Simulation summary

| compound | symmetry | system | functional | remark | result |
|---|---|---|---|---|---|
| Zn4Al13O22(NO2)2F | #2 | - | HSE06 | - | computed band gap 3.04 eV |
| MnP-type iridium monosilicide | - | start: r²SCAN | G0W0@r2SCAN | - | lifetime of electrons at 2 eV by G0W0 8.7 fs; inelastic mean free path of electrons at 2 eV by G0W0 4.9 nm; lifetime of holes at 2 eV by G0W0 4.5 fs; inelastic mean free path of holes at 2 eV by G0W0 1.4 nm; inelastic mean free path of electrons at 5 eV by G0W0 2.3 nm |
| Cd3SiAs6 | Pnn2 | - | r2SCAN+rVV10 | - | shear modulus 22 GPa; Young's modulus 59 GPa |
| Cs2Cu2Mo3O12 | #19 | - | r2SCAN+U | the magnetic order is undecided | largest atomic moment 0.76 μB; magnetisation 0.00 T; lead of parallel spins over the best other order -1 meV per magnetic atom |